CrTiO4H (Pmc21) | r2SCAN+U | chromium 3d occupation number per atom 4.0 | barycentre of the filled part of the Cr 3d band referenced to the valence band edge E_v -2.39 eV | titanium 3d occupation number per atom 1.9 | barycentre of the filled part of the Ti 3d band referenced to the valence band edge E_v -4.03 eV | oxygen 2p occupation number per atom 5.0 | barycentre of the filled part of the O 2p band referenced to the valence band edge E_v -3.63 eV
Fe-Co-Ga compound Fe8Co2Ga (C2/m) | r²SCAN | principal EFG component V_zz at the Co site -1.91 ×10²¹ V/m² | (V_xx − V_yy)/V_zz at the Co site 0.76 | abs(C_Q) for Co 19.4 MHz | max. NQR freq. (Co) 3.89 MHz | principal EFG component V_zz at the Ga site 3.07 ×10²¹ V/m² | (V_xx − V_yy)/V_zz at the Ga site 0.32
3R-NbSe2 | r2SCAN+rVV10 | 4d-projected local density of states at the Fermi level per eV per niobium atom 0.82 | 4p-projected local density of states at the Fermi level per eV per selenium atom 0.10
Pd-Cu-Au compound Pd2Cu5Au5 (C2/m) | r²SCAN | Fermi-level density of states 0.27 per eV per atom
Ca6Au2P (P21/c) | r²SCAN | principal EFG component V_zz at the P site 0.55 ×10²¹ V/m² | (V_xx − V_yy)/V_zz at the P site 0.50
Sr2AgN (strontium silver nitride) (Cmcm) | r²SCAN | second-order elastic constant C44 23.8 GPa | second-order elastic constant C55 23.0 GPa | second-order elastic constant C66 21.3 GPa
Rh2CrSi (rhodium chromium silicide) (I4/mmm) | r²SCAN | interband ε_2 at 3 eV 21 | interband ε_2 at 5 eV 10
Ce2Tc2Si2C (C2/m) | r²SCAN | cerium 5d occupation number per atom 2.2 | centroid of the occupied Ce 5d PDOS (E_F = 0) -2.48 eV | cerium 4f occupation number per atom 1.1 | centroid of the occupied Ce 4f PDOS (E_F = 0) -0.40 eV | technetium 4d occupation number per atom 6.1 | centroid of the occupied Tc 4d PDOS (E_F = 0) -2.53 eV